First-principles data

At the r2SCAN level, U3O6F in Immm shows a density of 11.33 g/cc, a decomposition energy ΔEd (compound minus competing phases) of 23 meV atom⁻¹, a cohesive energy of 7.06 eV per atom and a total density of states (TDOS) at EF of 0.55 per eV per atom.